Computed values

Compound & System & Theory & Remark & Segregation energy from the same sort of site in bulk NiSi (negative if bound) at the most stable site [eV] \\
\hline
S-for-Si substitution at the (011) twin boundary of MnP-structure NiSi & solute concentration per unit boundary area: 1.51 nm⁻² & DFT-r2SCAN & not checked against measurements & -0.22 \\